Within HSE06@PBE, TeO2(001) (#96) (9.3 Å thick film) is found to have an ionization potential of 6.3 eV. Within DFT (LDA), ordered In0.5Ga0.5N(010) (#26) (17.5 Å thick film) is found to have an ionization potential of 5.5 eV. Within DFT (LDA), AlNbO4(010) (#65) (6.5 Å thick film) is found to have an ionization potential of 7.4 eV. Within DFT (LDA), the (100) surface of SiO2 (P21) (13.0 Å film) is found to have an ionization potential of 7.2 eV. When SiO2 (amorphous) is measured, the ionisation energy is 9.4 eV.